First-principles data

r²SCAN ΔSCF run on molybdenite (MoS2) in P6_3/mmc, No. 194, O–Se complex (O_S–Se_S), 2H polytype, at the measured lattice, charge 0, atom: Se with 3 Mo at 2.51 to 2.54 Å, 5 S at 3.12 to 3.23 Å and 1 O at 3.19 Å, part of the defect (remark: such values missed their lab check, which had only other elements) finished: Se 3d core-level shift with respect to Se_S in the 0 charge state = -0.04 eV, Se 3d initial-state CLS vs. Se_S (q = 0) = -0.04 eV, core-hole screening contribution to the Se 3d binding-energy shift with respect to substitutional Se_S with charge 0 = 0.00 eV